{"compound": "Sc4SnGeS2", "space_group": "P2/m", "method": "DFT-PBEsol", "lattice constant a [Å]": 6.081, "lattice constant b [Å]": 3.715, "lattice constant c [Å]": 7.224, "density [g/cm³]": 4.666, "mean distance to the nearest neighbour [Å]": 2.604, "mean distance from Sn to its 6 nearest neighbours [Å]": 2.885}
{"compound": "MnAlGe", "space_group": "I4mm", "method": "DFT-r2SCAN", "lattice constant a [Å]": 3.094, "lattice constant c [Å]": 7.992, "density [g/cm³]": 6.708, "mean distance to the nearest neighbour [Å]": 2.515, "mean distance from Ge to its 14 nearest neighbours [Å]": 2.730, "observed": "MnAlGe (tetragonal, P4/nmm): density = 5.65 g/cm³"}
{"compound": "TcCsCl6", "space_group": "R-3m", "system": "Rb at the Cs position (Rb_Cs), 1 in 4", "method": "DFT-r2SCAN", "lattice constant a [Å]": 6.695, "lattice constant c [Å]": 18.36, "mean distance from the doped site to its 12 nearest neighbours [Å]": 3.759, "change in volume per atom [%]": -0.771}
{"compound": "NbZrHf2N4", "space_group": "P-6m2", "system": "W at the Zr position (W_Zr), 1 in 4", "method": "DFT-r2SCAN", "lattice constant a [Å]": 3.076, "lattice constant c [Å]": 11.05, "mean distance from the doped site to its 6 nearest neighbours [Å]": 2.205, "change in volume per atom [%]": -1.258}
{"compound": "LaLuO3", "space_group": "Pnma", "method": "DFT-HSE06", "lattice constant a [Å]": 6.010, "lattice constant b [Å]": 8.399, "lattice constant c [Å]": 5.813}
{"compound": "SnAlBaH", "space_group": "P3m1", "method": "DFT-HSE06", "lattice constant a [Å]": 4.591, "lattice constant c [Å]": 5.337, "density [g/cm³]": 4.842, "mean distance to the nearest neighbour [Å]": 2.219, "shortest distance between two atoms [Å]": 1.724}
{"compound": "V2TiHf4N7", "space_group": "R3m", "system": "Nb at the Hf position (Nb_Hf) (site 4 of 4), 8.33% Nb", "method": "DFT-PBEsol", "remark": "doubtful: the cells may differ in a second way, such as a distortion that only some of them made, so their differences needn't come from the stated change", "lattice constant a [Å]": 3.095, "lattice constant c [Å]": 52.03, "mean distance from the doped site to its 6 nearest neighbours [Å]": 2.239, "change in volume per atom [%]": -0.150}
{"compound": "Pt3LaSb", "space_group": "I4mm", "method": "DFT-r2SCAN", "lattice constant a [Å]": 4.216, "lattice constant c [Å]": 11.81, "density [g/cm³]": 13.38, "mean distance to the nearest neighbour [Å]": 2.688, "shortest distance between two atoms [Å]": 2.556}
{"compound": "BeSiSb2", "space_group": "I-42d", "method": "DFT-HSE06", "lattice constant a [Å]": 5.795, "lattice constant c [Å]": 11.59}
{"compound": "H2CuSeO5", "space_group": "P-1", "system": "F substituting for O (site 5 of 5), 1 in 20", "method": "DFT-PBEsol", "lattice constant a [Å]": 5.309, "lattice constant b [Å]": 5.455, "lattice constant c [Å]": 7.744, "mean distance from the doped site to its nearest neighbour [Å]": 1.906, "change in volume per atom [%]": 1.261}
{"compound": "copper germanium telluride", "space_group": "Cm", "system": "Sn at the Ge position (Sn_Ge), 1 in 5", "method": "DFT-r2SCAN", "lattice constant a [Å]": 7.347, "lattice constant b [Å]": 12.72, "lattice constant c [Å]": 4.303, "mean distance from the doped site to its 4 nearest neighbours [Å]": 2.810, "change in volume per atom [%]": 1.386}
{"compound": "Rb2CdZn2O4", "space_group": "C2/m", "method": "DFT-HSE06", "lattice constant a [Å]": 14.03, "lattice constant b [Å]": 3.400, "lattice constant c [Å]": 6.444, "density [g/cm³]": 5.399, "mean distance to the nearest neighbour [Å]": 2.217, "β of the conventional cell [°]": 106.9}
{"compound": "ZrPd2Si2", "space_group": "I4/mmm", "method": "DFT-r2SCAN", "lattice constant a [Å]": 3.934, "lattice constant c [Å]": 10.21, "density [g/cm³]": 7.573, "mean distance to the nearest neighbour [Å]": 2.481, "mean distance from Pd to its 4 nearest neighbours [Å]": 2.422}
{"compound": "MnFe4", "space_group": "R-3m", "method": "DFT-PBEsol", "lattice constant a [Å]": 3.931, "lattice constant c [Å]": 12.05, "density [g/cm³]": 8.597, "mean distance to the nearest neighbour [Å]": 2.405, "shortest distance between two atoms [Å]": 2.405}
{"compound": "Ga2InAs3", "space_group": "P-4m2", "system": "Al at the Ga position (Al_Ga) (site 2 of 3), 1 in 8", "method": "DFT-r2SCAN", "lattice constant a [Å]": 4.103, "lattice constant c [Å]": 17.53, "mean distance from the doped site to its 4 nearest neighbours [Å]": 2.475, "change in volume per atom [%]": 0.045}
{"compound": "ordered Hf0.5Zr0.25Ti0.25Si2", "space_group": "C222", "system": "Al at the Si position (Al_Si) (next to 2 Hf, 5 Si, 2 Ti and 1 Zr), 12.5% Al", "method": "DFT-r2SCAN", "lattice constant a [Å]": 8.578, "lattice constant b [Å]": 8.902, "lattice constant c [Å]": 5.013, "mean distance from the doped site to its 10 nearest neighbours [Å]": 2.786, "change in volume per atom [%]": 1.912}
{"compound": "ordered YSc0.5Ga0.5N2", "space_group": "C2/m", "method": "DFT-r2SCAN", "lattice constant a [Å]": 10.75, "lattice constant b [Å]": 3.270, "lattice constant c [Å]": 5.793}
{"compound": "Ga2InN3", "space_group": "Pmn2_1", "system": "Pb at the In position (Pb_In), 1 in 4", "method": "DFT-r2SCAN", "lattice constant a [Å]": 3.297, "lattice constant b [Å]": 10.14, "lattice constant c [Å]": 4.646, "mean distance from the doped site to its 4 nearest neighbours [Å]": 2.255, "change in volume per atom [%]": 1.919}
{"compound": "TiVW4N6", "space_group": "Pm", "system": "O substituting for N (site 4 of 6), 1 in 12", "method": "DFT-r2SCAN", "lattice constant a [Å]": 5.678, "lattice constant b [Å]": 2.819, "lattice constant c [Å]": 7.512, "mean distance from the doped site to its 6 nearest neighbours [Å]": 2.202, "change in volume per atom [%]": 0.416}
{"compound": "zirconium tungstate", "space_group": "P-3m1", "method": "rVV10", "lattice constant a [Å]": 5.989, "lattice constant c [Å]": 5.692, "density [g/cm³]": 5.512, "mean distance to the nearest neighbour [Å]": 1.816, "mean spacing of the layers [Å]": 5.692, "observed": "ZrW2O8 (cubic, ordered, P213): density = 5.0345 g/cm³ (0.3 K)"}
{"compound": "ordered ZnS0.2Se0.4Te0.4", "space_group": "I-4m2", "method": "DFT-r2SCAN", "lattice constant a [Å]": 4.111, "lattice constant c [Å]": 28.71}
{"compound": "tilasite (MgCaAsO4F)", "system": "Sb at the As position (Sb_As), 1 in 4", "method": "DFT-HSE06", "lattice constant a [Å]": 6.788, "lattice constant b [Å]": 9.016, "lattice constant c [Å]": 7.192, "mean distance from the doped site to its 4 nearest neighbours [Å]": 1.861, "change in volume per atom [%]": 2.368}
{"compound": "GaCuSiO4", "space_group": "I2_12_12_1", "method": "DFT-r2SCAN", "lattice constant a [Å]": 6.724, "lattice constant b [Å]": 6.768, "lattice constant c [Å]": 6.917}
{"compound": "MAX-phase AlTi2N", "system": "Rh at the Al position (Rh_Al), 12.5% Rh", "method": "DFT-r2SCAN", "lattice constant a [Å]": 2.972, "lattice constant c [Å]": 13.60, "mean distance from the doped site to its 12 nearest neighbours [Å]": 2.890, "change in volume per atom [%]": -0.454}
{"compound": "BiZn3Pd12", "space_group": "P4/mmm", "system": "Cu at the Zn position (Cu_Zn) (site 2 of 2), 1 in 6", "method": "DFT-r2SCAN", "lattice constant a [Å]": 3.992, "lattice constant c [Å]": 15.21, "mean distance from the doped site to its 12 nearest neighbours [Å]": 2.747, "change in volume per atom [%]": -0.314}
{"compound": "PdHfTe4", "space_group": "P-3m1", "system": "P at the Te position (P_Te) (next to 3 Pd), 1 in 16", "method": "r2SCAN+rVV10", "lattice constant a [Å]": 3.978, "mean distance from the doped site to its 3 nearest neighbours [Å]": 2.436, "change in volume per atom [%]": -1.724}
{"compound": "Sn3Ag7Pd5Sb", "space_group": "Pm", "system": "Zn at the Ag position (Zn_Ag) (site 6 of 7), 1 in 14", "method": "DFT-r2SCAN", "lattice constant a [Å]": 5.875, "lattice constant b [Å]": 4.683, "lattice constant c [Å]": 10.21, "mean distance from the doped site to its 12 nearest neighbours [Å]": 2.878, "change in volume per atom [%]": -0.279}
{"compound": "AlB2As3", "space_group": "I-4m2", "method": "DFT-r2SCAN", "lattice constant a [Å]": 3.559, "lattice constant c [Å]": 15.67, "density [g/cm³]": 4.575, "mean distance to the nearest neighbour [Å]": 2.169, "shortest distance between two atoms [Å]": 2.125}
{"compound": "Zr6Si2O15F", "space_group": "Cm", "system": "far pair", "method": "DFT-r2SCAN", "remark": "doubtful: the cells may differ in a second way, such as a distortion that only some of them made, so their differences needn't come from the stated change", "lattice constant a [Å]": 21.66, "lattice constant b [Å]": 6.968, "lattice constant c [Å]": 7.158}
{"compound": "Ga6N2PAs3", "space_group": "P1", "system": "C at the N position (C_N) (site 2 of 2), 1 in 4", "method": "DFT-r2SCAN", "lattice constant a [Å]": 3.647, "lattice constant b [Å]": 6.483, "lattice constant c [Å]": 9.900, "mean distance from the doped site to its 4 nearest neighbours [Å]": 2.020, "change in volume per atom [%]": 0.081}
{"compound": "Sn3Zr2S10", "space_group": "P-3m1", "system": "Bi at the Sn position (Bi_Sn) (site 2 of 2), 1 in 9", "method": "r2SCAN+D3(BJ)", "lattice constant a [Å]": 3.678, "lattice constant c [Å]": 29.55, "mean distance from the doped site to its 6 nearest neighbours [Å]": 2.707, "change in volume per atom [%]": 0.907}
{"compound": "MnFe3Se4", "space_group": "P-42m", "system": "As substituting for Se, 1 in 16", "method": "DFT-PBEsol", "lattice constant a [Å]": 5.326, "lattice constant c [Å]": 5.271, "mean distance from the doped site to its 4 nearest neighbours [Å]": 2.306, "change in volume per atom [%]": -0.634}